First-principles data

Q: What does r²SCAN+rVV10 give for the non-polar Pbcn phase of HfO2 with 6.25% of the cations replaced by Sr and 12.5% by Nb (0 GPa, Hf26Nb4Sr2O64 quasirandom supercell, single configuration)?
A: The mean Bader charge of Nb is 2.89 e, the mean Bader charge of Hf is 2.73 e, the mean Bader charge of Sr is 1.61 e and the mean Bader charge of O is -1.34 e.